Calculated properties

Compound & Space group & Case & Method & Remark & Result \\
\hline
otherwise H-terminated Si(110) & - & reaction SiH3CH3(g) → SiH2CH3* + H* (dissociative adsorption) at two bonded surface atoms (bare Ge and bare Ge), 1.25 nm² cell & transition-state theory on HSE06-D3(BJ)//r2SCAN+rVV10 & r2SCAN+rVV10 missed its lab check on barriers & log10 of the rate of crossing the barrier in s⁻¹ (from the gas at 1 Torr, per free site, 400 °C) -0.1; log10 of the rate of crossing the barrier in s⁻¹ (from the gas at 1 Torr, per free site, 600 °C) 0.4; log10 of the rate of crossing the barrier in s⁻¹ (from the gas at 1 Torr, per free site, 800 °C) 0.7; log10 of the rate of crossing the barrier in s⁻¹ (from the gas at 1 Torr, per free site, 1000 °C) 1.0; log10 of the rate constant of crossing the barrier in s⁻¹ (from the adsorbed state, 400 °C) 6.6; log10 of the rate constant of crossing the barrier in s⁻¹ (from the adsorbed state, 600 °C) 7.8 \\
alpha-Al₂O₃ & - & point defect Zn_Al, charge 0, spin 1/2, about C1 symmetry, nucleus: Al with 6 O at 1.85 to 1.96 Å, 1.89 Å from the atom with the most spin & r2SCAN on HSE06 geometries & - & net spin on the atom (in its Voronoi cell) -0.003 electrons \\
SiH₃Cl* on tetragonal MoSi₂(110) (Mo/Si termination) & - & - & r2SCAN+rVV10//rev-vdW-DF2 & the same calculation in rev-vdW-DF2 missed its lab check & adsorption energy (negative if bound) -1.63 eV; formation energy (against SiH4(g), HCl(g) and H2(g)) -2.42 eV \\
low-density non-crystalline InGaZnO₄ (mass density 4.75 g/cm³) & - & O atom (neighbours Ga at 1.82 Å (which has 3 O), Zn at 1.94 Å (4 O), In at 2.07 Å (5 O); 2.84 Å from the defect) at an O vacancy (charge 0; the missing O was bonded to 2 In and 1 Ga; nearest metals In at 1.7 Å, Ga at 1.7 Å, In at 1.8 Å, Zn at 3.4 Å and In at 3.8 Å) & r2SCAN & not checked against measurements; a learned potential made the glass; with the core hole its sign may differ & initial-state O 1s binding-energy shift (relative to its element's mean in the defect-free film) 0.08 eV; initial-state O 1s binding-energy shift (relative to the same atom without the defect) 0.22 eV \\
fluorinated anatase TiO2(101), with 5.2 terminal F and 5.2 bridging F per nm² & - & surface O atom (bonded to 3 Ti; 3.4 Å below the surface's top heavy atom; one of 6 alike) & r2SCAN on r2SCAN+rVV10 geometries & - & Bader charge of O (ground state) -1.16 e; Bader charge of O (with the core hole, counting its charge) -0.76 e \\
bare (010)-oriented β-Ga₂O₃ surface & - & Si atom (in C3H9Si; bonded to 3 C, and to O of the surface) of the adsorbed product of the step SiMe3(NMe2) → SiMe3* + NMe2*, coverage 0.73 per nm² & HSE06 ΔSCF on r2SCAN+rVV10 geometries & not checked against measurements; the surface is metastable, as it has a lower form; the product may have lower forms & core-level Si 2p3/2 binding-energy shift (relative to Si bonded to N and 3 C in gaseous SiMe3(NMe2)) 1.08 eV \\
decomposition of surface-bound Ti(CH₂) to Ti* and CH₂* on N/Ti-terminated TiN (100) & - & - & rev-vdW-DF2 & this method missed its lab check & activation barrier from the adsorbed reactant 1.81 eV \\
gaseous InF(OCH3)2 & - & - & ωB97M-V//r2SCAN+rVV10 & only r2SCAN+rVV10 has a lab check's verdict & dimerisation energy (per dimer, negative if bound) -2.45 eV \\
Co & P6₃/mmc, no. 194 & (0001) cleavage through a layer of substitutional Cu on Co sites, 4.78 Cu per nm² or 1 per 4 primitive cells of the plane, neutral cell, cut between atomic planes 1.98 Å apart & PBEsol & not checked against measurements & change in the rigid work of separation per Cu atom (from the pure crystal's) -0.38 eV; peak traction (in rigid separation) 34.6 GPa; relative change in the peak traction (from the pure crystal's) -4.6 % \\
B-Nb2O5 & C2/c & interstitial Al & r2SCAN with HSE06 band edges + a polaron self-interaction correction & a lower state may be missing; the host's gap is unsure & transition level above valence band (+3/+2) 3.45 eV; transition level below conduction band (+3/+2) 0.61 eV \\
clean monoclinic HfO₂(1̄11) surface & - & etch step *HfCl + HCl(g) → *HfCl-Cl + H (on 1 O) (HCl splitting its H-Cl bond; once the site has reacted with 1 HCl), 1.31 nm² cell & r2SCAN+rVV10 & the saddle covers only a later part of the step & zero-point correction to the activation barrier (from the start of the path) 0.00 eV; zero-point correction to the transition-state energy (relative to the separated reactants) 0.14 eV \\
SiHCl(ads) → SiCl(ads) + H(ads) on the Ni(111) surface & - & - & harmonic transition-state theory on optB88-vdW//rev-vdW-DF2 & the same calculation in rev-vdW-DF2 missed its lab check on barriers; the saddle is mainly another motion than the bond's breaking & log10 of the forward rate constant in s⁻¹ (200 °C) 11.6; log10 of the forward rate constant in s⁻¹ (300 °C) 11.7; log10 of the forward rate constant in s⁻¹ (400 °C) 11.8; log10 of the backward rate constant in s⁻¹ (300 °C, per site at unit coverages) 6.5 \\